Simulation summary

clean RuAl(110) slab, surface Ru atom (bonded to 6 Al and 4 Ru, and to O of the adsorbate; 0.1 Å above the adsorbate-free surface's top heavy atom) beside intact adsorbed MoOCl4, θ = 1.00 nm⁻² by r2SCAN ΔSCF on r2SCAN+rVV10 geometries (remark: its lab check passed, but had no case like this; its calibration, in a metal, may not carry over; at best metastable, as a reacted form is lower) -> Ru 3d5/2 XPS peak position on a Fermi-referenced binding-energy scale calibrated with one measured line 278.98 eV
Ru(0001), with a quarter layer of O in hcp hollows (2×2), surface Ru atom (bonded to H and 9 Ru, and to Al of the adsorbate; 1.2 Å below the adsorbate-free surface's top heavy atom) beside intact adsorbed AlHMe2, coverage 0.99 per nm² by RPBE ΔSCF on r2SCAN+rVV10 geometries (remark: its lab check passed, but had no case like this; partly dissociated, with a bond stretched by over 18%; at best metastable, as a reacted form is lower) -> Ru 3d5/2 XPS peak position on a Fermi-referenced binding-energy scale calibrated with one measured line 279.69 eV, ruthenium 3d5/2 core-electron binding energy shift (ΔCEBE) from the same level in the substrate -0.31 eV